First-principles data

Task: estimate the DFT-r2SCAN result for Mo2WPt6CuNi2 in Cmmm, No. 65.
Answer: ρ_calc 16.88 g/cc, average nearest-neighbor distance 2.666 angstrom, lattice constant a 3.871 angstrom, unit-cell edge length b 11.62 angstrom, unit-cell edge length c 7.556 angstrom and mean bond length at the Cu site for 12-fold coordination 2.697 angstrom

Task: estimate the DFT-r2SCAN result for LaPt4CuAlGa in P2/m.
Answer: ρ_calc 12.88 g/cc, average nearest-neighbor distance 2.627 angstrom, lattice constant a 7.332 angstrom, unit-cell edge length b 4.250 angstrom, unit-cell edge length c 9.254 angstrom and β (conventional cell) 105.1 degrees

Q: What does DFT-PBEsol give for ordered MgSe0.5S0.5 in P4/mmm, No. 123?
A: The ρ_calc is 3.524 g/cc, the average nearest-neighbor distance is 2.658 angstrom, the mean bond length at the Se site for 6-fold coordination is 2.659 angstrom and the mean bond length at the S site for 6-fold coordination is 2.659 angstrom.

Task: estimate the DFT-r2SCAN result for BaSrAu3 in Amm2, No. 38.
Answer: ρ_calc 9.308 g/cc, average nearest-neighbor distance 3.016 angstrom, lattice constant a 4.696 angstrom, unit-cell edge length b 4.217 angstrom, unit-cell edge length c 29.40 angstrom and mean bond length at the Ba site for 7-fold coordination 3.372 angstrom

Task: estimate the DFT-r2SCAN result for ordered Ga2AlP0.5Sb1.5Bi in P1, No. 1.
Answer: ρ_calc 5.600 g/cc, average nearest-neighbor distance 2.559 angstrom, lattice constant a 7.443 angstrom, unit-cell edge length b 7.445 angstrom, unit-cell edge length c 8.282 angstrom and mean bond length at the Sb site for 4-fold coordination 2.664 angstrom

Q: What does DFT-PBEsol give for Nb5VCr2 in C2, No. 5?
A: The ρ_calc is 8.341 g/cc, the average nearest-neighbor distance is 2.614 angstrom, the lattice constant a is 5.385 angstrom, the unit-cell edge length b is 8.863 angstrom, the unit-cell edge length c is 5.509 angstrom and the β (conventional cell) is 110.3 degrees.

Task: estimate the DFT-r2SCAN result for Ti8Ir2AgAu in I4/mmm, No. 139.
Answer: ρ_calc 9.137 g/cc, average nearest-neighbor distance 2.749 angstrom, lattice constant a 4.280 angstrom, unit-cell edge length c 21.27 angstrom, mean bond length at the Au site for 12-fold coordination 2.919 angstrom and mean bond length at the Ag site for 12-fold coordination 2.919 angstrom

Q: What does DFT-r2SCAN give for Mg4As2N in Fmmm, No. 69?
A: The ρ_calc is 3.699 g/cc, the average nearest-neighbor distance is 2.267 angstrom and the mean bond length at the As site for 9-fold coordination is 2.880 angstrom.